Calculated properties

* Ce$_{2}$Hf$_{2}$O$_{7}$ pyrochlore: r²SCAN+U opposite-spin valence band edge below the VBM 2.50 eV, fully spin-polarised energy range at the bottom of the conduction band 0.50 eV
* Ba4Au3 (C2/m): r2SCAN unscreened plasma frequency 2.33 eV, root mean square (RMS) electron velocity on the Fermi surface 3.68 ×10⁵ m/s, product of electrical resistivity ρ and carrier mean free path λ 35.1 ×10⁻¹⁶ Ω m², smallest principal plasma frequency 1.91 eV, max. plasma freq. 2.65 eV, ρλ product along the best axis 28.3 ×10⁻¹⁶ Ω m²